We ran PBE+D3(BJ) on the (11-20) surface of Ga₂AlPAs₂ (P3m1) (7.9-Å-thick slab) and found that its calculated minimum direct band gap is 1.459 eV.
When ordered Mg₀.₂₅Zn₀.₇₅SiN₂ (P1) is calculated with GGA-PBEsol, the average volume per atom is 10 A^3/atom.
When Cd substituting for In (site 1 of 3) in InGaTe2 (Pm) (16.7% Cd) is calculated with r²SCAN, the DOS near E_F (about ±0.4 eV) is 0.373 states/eV per atom.
When ordered Ta₀.₅Nb₀.₅N (Amm2) is calculated with PET-OMat-S (machine-learned potential), the lowest optical-branch frequency at the BZ center (negative for an imaginary mode) is 163.1 cm^-1.
When neutral V_Ru in RuCuAl₄ (R-3m) (24-atom supercell, referenced to the pure elements) is calculated with SevenNet-0 (machine-learned potential), the energy of formation is 1.1 eV.
When Mg_Sc (site 1 of 2) in YSc₂InN₄ (R3m) (doped with 25% magnesium and biaxially strained by -2.4% in the (0001) plane) is calculated with GGA-PBEsol, the unit-cell edge length a is 3.203 Å, the average distance from the dopant site to its 6 nearest neighbors is 2.275 Å and the relative change in mean atomic volume is 0.064 %.
We ran GGA-PBEsol on ordered YSc₀.₅Ga₀.₅N₂ (R3m) and found that its average volume per atom is 12 A^3/atom.
We ran r²SCAN on Sc₂AsPO₈ (I-4m2) and found that its hole effective mass m_h* harmonically averaged over directions is 3.023 mₑ and its energy relative to the composition-weighted average of ScPO₄ and ScAsO₄ in their I41/amd forms is 6.212 meV atom⁻¹.
We ran r²SCAN on Ge_N (next to 3 Zr) in Zr₃Si₃N₈ (R3) (1 out of 16) and found that its unit-cell edge length a is 9.465 Å, its unit-cell parameter c is 6.711 Å, its average distance from the dopant site to its 3 nearest neighbors is 2.379 Å and its relative change in mean atomic volume is 4.772 %.
We ran DFT-LDA on a film with its surfaces parallel to the (100) planes of NiPt (around 9 Å thick, {111} surface in the parent cubic setting, substitutional Pd on the outermost Pt sites) and found that its calculated band gap E_g is 0.0 eV.
When the (11-20) surface of RuIr (R-3m) (5.4-Å-thick slab) is calculated with DFT-LDA (remark: doubtful: it includes the strain energy of another functional's geometry), the surface formation energy is 3.8 J m⁻².
When a film with its surfaces parallel to the (110) planes of LiIrGa₂ (around 8 angstroms thick, outermost lithium swapped out for magnesium) is calculated with GGA-PBEsol, the DOS near E_F (about ±0.2 eV) is 0.464 states/eV per atom.